| compound | system | functional | remark | core-level Hf 4f7/2 binding-energy shift (relative to Hf bonded to 4 N in gaseous Hf(NEtMe)4) [eV] |
|---|---|---|---|---|
| hydroxyl-covered monoclinic HfO2(-111) with OH densities of 2.3 nm⁻² (terminal) and 2.3 nm⁻² (bridging) | Hf atom (in C6H17HfN2O; bonded to 2 N and O, and to 2 O of the surface) of the adsorbed product of the step O-Hf(NEtMe)3* + H2O → O-Hf(NEtMe)2(OH)* + HNEtMe (earlier: Hf(NEtMe)4 binds at O-H and loses NEtMe as HNEtMe), adsorption density 0.76 nm⁻² | PBEsol ΔSCF on r2SCAN+rVV10 geometries | not checked against measurements; the product may have lower forms; less sure for a transition metal in a compound | 0.63 |